Simulation summary

Calculations on rhombohedral Bi$_2$Sb$_2$S$_3$Se$_3$ [#160] (at 2 GPa) with PBE+D3(BJ) yield a lattice parameter a of 3.978 Å, a lattice parameter c of 54.16 Å, a calculated density of 6.677 g/cm3, an avg. NN distance r$_{NN}$ of 2.768 Å, a smallest first-neighbour distance of antimony of 2.670 Å and a maximum first-shell Sb–neighbour separation r$_{max}$ of 2.946 Å.
With r²SCAN, we obtain for orthorhombic AgCuIn$_2$ [#25] (at 16 GPa) a maximum first-shell In–neighbour separation r$_{max}$ of 3.079 Å and a relative volume variation of -14.36 %.
With PBEsol, we obtain for trigonal ordered Si$_{0.5}$Ge$_{0.5}$ [#156] (+3% biaxial strain in the (11-20) plane, other dimensions held) (remark: doubtful: the gap is so narrow that the bands may be crossed or inverted) a calculated lowest direct band-gap energy E$_{dir}$ of 0.490 eV.
With PET-OMAD-S (machine-learned potential), we obtain for hexagonal HfRhGe [#189] (+2.25% biaxial strain in the (0001) plane, other dimensions held) an energy relative to the unstrained structure of 17.71 meV atom⁻¹ and an average in-plane stress (tensile positive) of 7.485 GPa.
Calculations on cubic Na$_3$AsSe$_3$ [#198] with HSE03 yield a calculated lowest direct band-gap energy E$_{dir}$ of 2.722 eV.
Calculations on CdSnSeTe [P4/mmm] with PET-MAD-S 1.6 (machine-learned potential) yield a Hill shear modulus of 25.65 GPa, a Young's modulus E in the Hill approximation of 65.77 GPa, a C$_{11}$ of 93.56 GPa, a C$_{12}$ of 47.14 GPa, a C$_{13}$ of 21.11 GPa and a C$_{33}$ of 90.07 GPa.
Calculations on HfTaS3Se [P3m1] (-1.5% uniaxial strain along [1-100]) with PBE+D3(BJ) yield a lattice parameter a of 3.458 Å, a lattice parameter c of 11.72 Å, a calculated density of 7.247 g/cm3, an avg. NN distance r$_{NN}$ of 2.514 Å, a smallest first-neighbour distance of hafnium of 2.508 Å and a maximum first-shell Hf–neighbour separation r$_{max}$ of 2.521 Å.
With PET-MAD-S 1.6 (machine-learned potential), we obtain for rhombohedral Li$_2$Ca$_4$ZnCd [#166] (-3% biaxial strain in the (0001) plane) an atomic volume of 26.4 Å3/atom.
With PBEsol, we obtain for triclinic NaMnO$_2$ [#2] a lattice parameter a of 2.830 Å, a b lattice parameter of 3.182 Å, a lattice parameter c of 5.525 Å, a calculated density of 4.252 g/cm3, an avg. NN distance r$_{NN}$ of 2.014 Å and a smallest first-neighbour distance of sodium of 2.345 Å. Measurements on NaMnO2 (β, Pmmn) find a density of 4.2 g/cm³.
Calculations on monoclinic Hg$_2$ZnTe$_3$ [#5] (+2% biaxial strain in the (001) plane, other dimensions held) with GW (G₀W₀@PBE) yield a calculated lowest direct band-gap energy E$_{dir}$ of 1.386 eV.
With PBE, we obtain for rhombohedral ordered Ta$_{0.25}$Nb$_{0.75}$Co$_2$ [#160] an atomic volume of 12.6 Å3/atom.
Calculations on Pd4GeTi [P-6m2] with PBEsol yield an atomic volume of 14.8 Å3/atom.
Calculations on orthorhombic Ga$_3$AlN$_2$P$_2$ [#35] (+1.2% biaxial strain in the (001) plane) with HSE06+D3(BJ) yield a calculated lowest direct band-gap energy E$_{dir}$ of 0.492 eV.
Calculations on orthorhombic BaAg$_2$HfTe$_4$ [#35] (at 4 GPa) with GLLB-SC yield an average electron effective mass of 0.32 m_e.
Calculations on triclinic V$_3$WO$_8$ [#1] with PBE yield a largest atomic spin magnetic moment of 1.253 μ_B.
With WC, we obtain for a sheet of MnBi2S4 (+1% biaxial strain in its plane) an electron affinity χ of 4.82 eV.
Calculations on tetragonal Na$_2$HgI$_4$ [#82] with PBEsol yield a direction-averaged hole mass m$_h$ (harmonic mean) of 0.828 m_e.
With PBEsol, we obtain for cubic Cs$_2$AgSbCl$_6$ (-1.5% biaxial strain in the (001) plane) a calculated density of 4.055 g/cm3, an avg. NN distance r$_{NN}$ of 2.819 Å, a smallest first-neighbour distance of chlorine of 2.584 Å, a maximum first-shell Cl–neighbour separation r$_{max}$ of 2.711 Å and a strain along the (001) plane normal of 1.341 %.
Calculations on orthorhombic Al$_4$P$_2$AsSb [#25] (-1% biaxial strain in the (010) plane) with PET-OMat-S (machine-learned potential) yield an energy relative to the unstrained structure of 2.040 meV atom⁻¹ and an average in-plane stress (tensile positive) of -1.419 GPa.
Calculations on B1 ScN (+3% uniaxial strain along [001], other dimensions held) with RPBE (remark: doubtful: so small a gap may close between the k-points) yield a calculated electronic band gap of 0.06 eV. In experiments on unstrained ScN (Fm-3m), the band gap is 0.9 eV.
With PBEsol, we obtain for monoclinic ScGaO$_3$ [#12] (on the lattice of InGaO3) an average electron effective mass of 0.42 m_e.
With LDA, we obtain for orthorhombic CoNi$_3$Si$_8$ [#47] (+1.12% shear strain between [001] and [100]) (remark: doubtful: the result may have an error that comes from the set-up or the analysis) a maximum first-shell Si–neighbour separation r$_{max}$ of 2.687 Å.
With LAK, we obtain for rhombohedral LaBiFe$_2$O$_6$ [#155] (spins alternating (0001) planes) a magnetization M of 0.00 μB per atom.
Calculations on wurtzite ZnS [#186] with PBEsol yield a calculated density of 4.206 g/cm3, an avg. NN distance r$_{NN}$ of 2.319 Å, a lattice parameter a of 3.783 Å, a lattice parameter c of 6.208 Å and a mean bond length between the Zn site and its 4 nearest neighbours of 2.320 Å. Experimentally, ZnS (P63mc) has a density of 4.09 g/cm³ (wurtzite 2H, X-ray density) and a = 3.814, c = 6.258 Å (wurtzite, 298 K).
With r²SCAN, we obtain for tetragonal Fe$_2$CoPd [#123] (+3% shear strain between [100] and [001]) a magnetization M of 2.08 μB per atom.
Calculations on matlockite-type BaFI [P4/nmm] (+0.8% uniaxial strain along [100]) with PBEsol (remark: without LO-TO splitting) yield a highest optical phonon frequency at Γ of 243 cm^-1.
Calculations on L12 Pd3Au [Pm-3m] (-2% biaxial strain in the (110) plane) with PBE yield a calculated density of 13.66 g/cm3, an avg. NN distance r$_{NN}$ of 2.768 Å, a smallest first-neighbour distance of palladium of 2.768 Å, a maximum first-shell Pd–neighbour separation r$_{max}$ of 2.895 Å and a strain along the (110) plane normal of 2.493 %.
With r²SCAN, we obtain for cubic InC [#225] (remark: without LO-TO splitting) a highest optical phonon frequency at Γ of 350 cm^-1.
With PBE, we obtain for rhombohedral Fe$_3$Co$_3$S$_8$ [#166] (+3% biaxial strain in the (0001) plane, other dimensions held) (remark: doubtful) a magnetization M of 0.24 μB per atom.
With r²SCAN, we obtain for trigonal Ga$_2$AlAsSb$_2$ [#156] (remark: without LO-TO splitting) a highest optical phonon frequency at Γ of 357 cm^-1.
Calculations on monoclinic Li$_3$Zn$_2$SbO$_6$ [#12] with HSE06@PBE yield a calculated lowest direct band-gap energy E$_{dir}$ of 4.870 eV.
Calculations on tetragonal Cs$_2$Pb$_2$Cl$_3$Br$_3$ [#115] with PBEsol (remark: without LO-TO splitting) yield a highest optical phonon frequency at Γ of 213 cm^-1.